According to r2SCAN+rVV10, a Si dangling bond (backed by three O) near the interface of SiO2 on the polar faces of 4H-SiC (4.6 Å into the amorphous SiO2 from interface 1, the Si face, (0001), of 4H-SiC against SiO2, total charge 0, reaction: Si-H + H2O → Si-OH + H2) (remark: one path at one site in one model; not checked against measurements) has an energy of the initial state relative to the neutral passivated site alone and H2O in the gas of -0.50 eV, an energy of the transition state relative to the neutral passivated site alone and H2O in the gas of 1.33 eV and an energy of the final state relative to the neutral passivated site alone and H2O in the gas of -1.24 eV.
At the HISS level, a trivalent silicon center bonded to one Si and two O atoms near the interface in SiO2-covered Si0.75Ge0.25(110) strained to match Si (1.4 Å into the amorphous SiO2 from interface 1, total charge 0, reaction: Si-H + H2O → Si-OH + H2) (remark: one path at one site in one model; not checked against measurements) shows an energy of the initial state relative to the neutral passivated site alone and H2O in the gas of -0.29 eV and an energy of the transition state relative to the neutral passivated site alone and H2O in the gas of 1.59 eV.